Simulation summary

We ran HSE on tetragonal Y10ZnIn [I4/mmm, no. 139] and found that its theoretical energy band gap is 0.00 eV. We ran HSE on orthorhombic La2Au3Zn [Pmm2, no. 25] and found that its theoretical energy band gap is 0.00 eV. We ran r²SCAN on NbRhNi2 [P4/mmm] and found that its atomic volume is 12.9 Å3/atom. When hexagonal NaCaP [P-62m, no. 189] is calculated with GGA-PBEsol, the electron band mass is 0.26 m_0. When trigonal MgZn5Se2Te4 [P3m1, no. 156] is calculated with GGA-PBEsol, the theoretical lowest direct band-gap energy E_dir is 0.767 eV. We ran r²SCAN on Sc6Ga2N [Fm-3m] and found that its E_f is -0.85 eV per atom. We ran HSEsol on cubic FeSi2 [Fm-3m, no. 225] and found that its lowest q = 0 optical phonon frequency ν_opt (minus sign if imaginary) is 286.9 cm-1. When cubic Zr6InSi [Pm-3, no. 200] is calculated with r²SCAN (remark: doubtful), the resistivity ρ at 300 K is 114.8 μΩ·cm.